First-principles data

| Compound | Case | Method | Remark | Result |
|---|---|---|---|---|
| the gas-phase reaction Mo(MeCp)(CO)(NO) + SiH3NHSiH3 → MoH(N(SiH3)2)(MeCp)(CO)(NO) | second reactant: a molecular model of an imide bridge; surface modeled: silicon nitride | r²SCAN-D4//ωB97X-D3(BJ) | not checked against measurements | enthalpic barrier at 298 K from infinitely separated reactants along the singlet reaction path -44.2 kJ/mol |
| gas-phase conversion of Ta(CH3)(NH2)2Cl2 to Ta(NH2)3Cl2 via protonolysis by NH3 with release of CH4 | - | CCSD(T)//ωB97X-D3(BJ) | the same calculation in ωB97M-V missed its lab check on activation energies; its basis overbinds saddles with such heavy atoms, so the barrier is probably too low | enthalpic barrier at 298 K from infinitely separated reactants along the singlet reaction path 36.8 kJ/mol |
| gas-phase reaction Ru(acac)2(CO) + cyclo[NHSiH2NHSiH2] → RuH(cyclo[NSiH2NHSiH2])(acac)2(CO) | second reactant: a molecular model of a silazane ring of two Si; surface modeled: silicon nitride; acac: acetylacetonate | ωB97M-V//ωB97X-D3(BJ) | not checked against measurements; a structure keeps a stray imaginary mode | enthalpic barrier at 298 K from infinitely separated reactants along the singlet reaction path 185.3 kJ/mol |
| the gas-phase abstraction NbF5 + GeH3 → NbF4 + GeH3F | - | PBE0-D3(BJ)//ωB97X-D3(BJ) | the same calculation in ωB97M-V missed its lab check on activation energies | enthalpy barrier at 298 K with respect to the free reactants on the doublet potential energy surface 7.3 kJ/mol |